Calculated properties

r2SCAN predicts that La2 Ru1 Sr1 Y1 [#123] has a n(La 5d) per atom summed over filled states of 2.3, an E$_F$-referenced center of mass of the occupied La 5d partial DOS of -1.56 eV, a n(La 4f) per atom summed over filled states of 0.2, an E$_F$-referenced center of mass of the occupied La 4f partial DOS of -1.50 eV, a n(Y 4d) per atom summed over filled states of 1.8 and an E$_F$-referenced center of mass of the occupied Y 4d partial DOS of -1.40 eV.

r2SCAN gives Ga2 O7 Si2 [#14] a n(O 2p) per atom summed over filled states of 5.1 and a normalized first moment of the occupied O 2p projected density of states about the VBM of -2.59 eV.

r2SCAN predicts that o-MAX TiMo$_2$AlC$_2$ has a n(Ti 3d) per atom summed over filled states of 2.8, an E$_F$-referenced center of mass of the occupied Ti 3d partial DOS of -3.86 eV, a n(Mo 4d) per atom summed over filled states of 5.2, an E$_F$-referenced center of mass of the occupied Mo 4d partial DOS of -3.42 eV, a n(Al 3p) per atom summed over filled states of 2.1 and an E$_F$-referenced center of mass of the occupied Al 3p partial DOS of -3.78 eV.

r2SCAN+rVV10 gives C$_6$H$_8$ClN$_3$O$_5$ [#2] a n(C 2p) per atom summed over filled states of 2.8, a normalized first moment of the occupied C 2p projected density of states about the VBM of -4.34 eV, a n(H 1s) per atom summed over filled states of 0.6, a normalized first moment of the occupied H 1s projected density of states about the VBM of -6.21 eV, a n(O 2p) per atom summed over filled states of 4.8 and a normalized first moment of the occupied O 2p projected density of states about the VBM of -3.19 eV.

r2SCAN predicts that monobasic calcium phosphate (CaH$_4$P$_2$O$_8$) [#2] has a n(H 1s) per atom summed over filled states of 0.4, a normalized first moment of the occupied H 1s projected density of states about the VBM of -7.34 eV, a n(P 3p) per atom summed over filled states of 1.1, a normalized first moment of the occupied P 3p projected density of states about the VBM of -5.01 eV, a n(O 2p) per atom summed over filled states of 5.1 and a normalized first moment of the occupied O 2p projected density of states about the VBM of -2.73 eV.

r2SCAN gives Au4 Mg1 [#74] a n(Au 5d) per atom summed over filled states of 9.8 and an E$_F$-referenced center of mass of the occupied Au 5d partial DOS of -4.58 eV.

r2SCAN predicts that Ba1 Fe2 O1 S2 [#59] has a n(Ba 5p) per atom summed over filled states of 5.9, a normalized first moment of the occupied Ba 5p projected density of states about the VBM of -13.26 eV, a n(Fe 3d) per atom summed over filled states of 6.4, a normalized first moment of the occupied Fe 3d projected density of states about the VBM of -3.40 eV, a n(O 2p) per atom summed over filled states of 5.1 and a normalized first moment of the occupied O 2p projected density of states about the VBM of -4.81 eV.

r2SCAN predicts that In3 La3 Zn8 [#71] has a n(La 5d) per atom summed over filled states of 2.7, an E$_F$-referenced center of mass of the occupied La 5d partial DOS of -1.98 eV, a n(La 4f) per atom summed over filled states of 0.2, an E$_F$-referenced center of mass of the occupied La 4f partial DOS of -1.38 eV, a n(Zn 3d) per atom summed over filled states of 10 and an E$_F$-referenced center of mass of the occupied Zn 3d partial DOS of -7.34 eV.